Calculated properties

A 2D sheet of Co1 Mn2 O6 in P-31m (2 layers) was studied in rVV10, where its work function equals 7.91 eV.
Within r²SCAN, Cd1 Cu2 Mg1 O4 in Cmmm is found to have an atomic volume of 10.2 Å3/atom.
the Hg1 S1 Te4 Zn4 (100) surface in Imm2 (8.5 Å film) was studied in HSE06, where its mean nearest-neighbor separation equals 2.509 angstrom, its slab thickness between the outermost nuclei equals 7.125 angstrom and its closest atom–atom distance equals 2.281 angstrom.
Within HISS, Cu1 K1 S1 in Pnma is found to have a calculated bandgap of 3.48 eV.
Within rev-vdW-DF2, Cl8 K2 O2 Os1 Ru1 in P-1 (remark: doubtful: it relaxed to a cell whose proportions differ from the given one's by over 8%) is found to have a DOS within ~0.4 eV of E_F of 0.554 states/eV per atom, a spin polarization near the Fermi level of -30.02 %, a highest spin magnetic moment among all atomic sites of 1.007 μB and a mixing energy relative to KOsOCl4 and KRuOCl4 in the C2/m structure of -10.78 meV/atom.
Within PBEsol, a neutral I vacancy defect in Ag2 F1 H2 I1 O1 in P2_1 (28-atom cell, from the pure elements) is found to have an E_form of 2.88 eV.
Within PBEsol+DMFT, Sr2CuO3 (distrontium cuprate) in Immm is found to have a maximum PM-phase persistent d-shell moment of 0.128 μB and a max. d-shell μ_inst of 0.758 μB.
Within PBEsol, a Se atom occupying a S lattice site (5-fold site) in Cu1 Rb1 S3 U1 in Cmcm (1 in 18) is found to have an a of 3.900 angstrom, a length of lattice vector b of 14.52 angstrom, a cell length c of 10.12 angstrom, an average nearest-neighbor distance at the doped site of 2.413 angstrom and a change in cell volume per atom of 0.484 %.
Within PET-OMat-S (machine-learned potential), La2 Se12 Ti13 in P1 (close pair) (remark: doubtful: the cells may differ in a second way, such as a distortion that only some of them made, so their differences needn't come from the stated change) is found to have a defect–defect interaction energy (negative if attractive) of 0.231 eV.
Within r²SCAN, the Ac1 N4 V1 Zn2 (100) surface in I-42m (8.0 Å film) is found to have a surface energy per unit area of 1.47 J m⁻².
Within r²SCAN+SOC, RhPtPdSn in Pmmm is found to have a DOS within ~0.4 eV of E_F of 0.744 states/eV per atom.
Ag1 Pt6 Zr1 in P4/mmm was studied in EAM (force field), where its atomic volume equals 16.1 Å3/atom.
Pd2TeSe6 in P-31m was studied in SevenNet-l3i5 (machine-learned potential), where its lowest zone-centre optic mode frequency (negative when imaginary) equals 41.08 cm⁻¹.
the Cd3 Hg2 S1 Te4 (11-20) surface in R3m (6.8 Å film) was studied in HSE06, where its calculated direct band gap equals 1.917 eV.
Within SOGGA, a thin (010)-oriented layer of Ba3 Cu2 O5 (about 8 Å thick (on the ordered crystal's own axes), with Pb for the outermost Ba) is found to have a net magnetization of 0.05 μB/atom.
Within HSE06, RbLaMo2O8 in P4/nnc is found to have an a of 6.436 angstrom and a cell length c of 9.693 angstrom.
Within LDA, the (100) surface of Pd2InSb in P21/c (7.9 Å film) (remark: doubtful) is found to have a DOS within ~0.2 eV of E_F of 0.449 states/eV per atom.
The (001) surface of YScN2 in I41/amd (7.0 Å film) was studied in rev-vdW-DF2 (remark: doubtful: it includes the strain energy of another functional's geometry), where its surface energy per unit area equals 1.28 J m⁻².
Within PET-OMAD-S (machine-learned potential), N12 Nb5 Ta3 in Pm is found to have an atomic volume of 9.8 Å3/atom.
A neutral Sb self-interstitial in As2 Ga6 P1 Sb3 in Cm (36-atom cell, from the pure elements) was studied in GAM (remark: doubtful: it includes the strain energy of another functional's geometry), where its E_form equals 4.01 eV.
Within r²SCANh, a neutral W vacancy defect (next to 6 S) in S1 Te1 W1 in P-6m2 (24-atom cell) (remark: doubtful: the moment doesn't fit the electron count, so bands are partly filled on this k-mesh) is found to have a calculated gap between the highest occupied and lowest unoccupied levels of 0.000 eV, a total spin magnetic moment of the cell of 1 μB and a highest spin magnetic moment among all atomic sites of 0.077 μB.
A 2D sheet of F8 Mg1 O2 V2 in C2/m (1 layer) was studied in r²SCAN+D3(BJ), where its mean nearest-neighbor separation equals 1.753 angstrom, its thickness between the outermost atoms equals 6.047 angstrom, its a equals 6.403 angstrom and its length of lattice vector b equals 8.448 angstrom.
In experiments on LiNbO3 (R3c), the bulk modulus is 115.4 GPa (single crystal, 298 K, constant E, Reuss value from measured single-crystal elastic constants). Within PBEsol, ferroelectric lithium niobate is found to have a compression modulus of 116 GPa.
Within r²SCAN, a neutral C vacancy defect in C1 Si4 in C2/m (30-atom cell) is found to have a DOS within ~0.4 eV of E_F of 0.148 states/eV per atom.